{"formula": "tetragonal Bi2 Mg1 Sn1 (112)", "sg": "I-42d, No. 122", "xc": "r2SCAN+rVV10", "E_surf [J m⁻²]": 0.5}
{"formula": "Ti4AuAl11", "sg": "I4/mmm", "case": "(111) surface", "xc": "DFT-r2SCAN", "E_surf [J m⁻²]": 1.4}